Simulation summary

## HfCoAl$_2$, slab model of the (001) surface, thickness ≈ 13 Å, indices referred to the ordered cell, Sn substituted for the outermost Al
HSE06 hybrid DFT results
density of states within about 0.2 eV of the Fermi energy: 0.474 states/eV per atom

## CaLaBi$_6$ (space group P4/mmm, no. 123), In replacing Bi (next to 8 Bi and 4 Ca), 1 out of 24
HSE06 hybrid DFT results
remark: doubtful: it includes the strain energy of another functional's geometry
substitution energy: 0.01 eV

## BaAuAl$_6$ (space group P4/mmm, no. 123), Ga replacing Al (5-fold site), 1 out of 24
r2SCAN+SOC results
substitution energy: -0.51 eV

## Y$_2$Pt (space group Pnma, no. 62), (0 0 1) face, 17.4 Å thick film
WC results
WF: 2.12 eV